DFT results

1. ordered AlSeCl0.5Br0.5 in Pmm2, under biaxial strain of +1.2% in the (001) plane: PBEsol+D3(BJ) strain energy 2.378 meV per atom, avg. in-plane stress (+ = tension) 1.662 GPa
2. Be3 Na2 S4 in P-6m2, under biaxial strain of +1.2% in the (0001) plane: PET-OMat-S (machine-learned potential) strain energy 2.677 meV per atom, avg. in-plane stress (+ = tension) 1.766 GPa
3. NiFe in C2/m, +1.6% uniaxial strain along [001]: PET-OMat-S (machine-learned potential) strain energy 1.955 meV per atom, axial stress under uniaxial loading (tensile positive) 3.523 GPa
4. ordered In0.375Ga0.625Se, nanosheet, biaxially strained in plane by +1%: DFT (LDA) strain energy 1.562 meV per atom, avg. in-plane σ_2D (tension > 0) 0.862 N/m
5. Ti7 V1 in P-6m2, under biaxial strain of -1% in the (0001) plane: GFN1-xTB (tight binding) strain energy 2.267 meV per atom, avg. in-plane stress (+ = tension) -2.853 GPa
6. Ge1 Si2 in C2/m, under uniaxial strain of +1.2% in the [100] direction: DFT-PBEsol strain energy 1.476 meV per atom, axial stress under uniaxial loading (tensile positive) 1.898 GPa
7. AgF in Pm-3m, +2% biaxial strain in the (001) plane: PET-OMat-S (machine-learned potential) strain energy 3.574 meV per atom, avg. in-plane stress (+ = tension) 2.113 GPa
8. wurtzite-derived magnesium germanium nitride, -3% biaxial strain in (001), no Poisson relaxation: PBE+D3(BJ) strain energy 26.55 meV per atom, avg. in-plane stress (+ = tension) -12.60 GPa